Simulation summary

| compound | symmetry | theory | V/N [Å³ per atom] |
|---|---|---|---|
| Ca3Sb2P | P-62m | MACE-MPA-0 (machine-learned potential) | 30 |